Calculated properties

## single Al adatom at an A-type step on Al(111) with Co in every other edge site
GGA-PBEsol results
remark: the same calculation in r2SCAN+rVV10 missed its lab check on barriers; a lower route may have been missed; the adatom is metastable, as it's lower once it enters or rearranges the surface; it may sink or react before it hops; the clean slab's structure differs between functionals; the added element's arrangement is assumed
barrier for descending the step by a hop, from its upper edge: 0.430 eV
barrier for descending the step by exchange, from its upper edge: 0.451 eV